amorphous In-Ga-Zn-O (In:Ga:Zn = 2:1:3), O atom (bonded to 2 In and 1 Zn; 3.98 Å from the defect) at an O vacancy holding one H (charge +1; as H on metal; the missing O was bonded to 2 In and 2 Zn; nearest metals Zn at 2.0 Å, In at 2.1 Å, In at 2.4 Å, Zn at 2.5 Å and Zn at 3.5 Å)
functional: r²SCAN
remark: not checked against measurements; a learned potential made the glass; without the cell's charged background, about 0.2 eV higher per unit of positive charge; with the core hole its sign may differ
O 1s BE shift (initial state only) vs. mean O BE of the defect-free film: -0.48 eV
O 1s BE shift (initial state only, same atom, defective minus pristine): 0.05 eV

a-InGaO (In:Ga = 3:1), O atom (bonded to 3 Ga; 3.08 Å from the defect) at an O vacancy (charge 0; the missing O was bonded to 3 In and 1 Ga; nearest metals In at 1.7 Å, In at 2.0 Å, Ga at 2.4 Å, In at 2.7 Å and In at 3.6 Å)
functional: r²SCAN
remark: not checked against measurements; a learned potential made the glass; with the core hole its sign may differ
O 1s BE shift (initial state only) vs. mean O BE of the defect-free film: -0.17 eV
O 1s BE shift (initial state only, same atom, defective minus pristine): 0.08 eV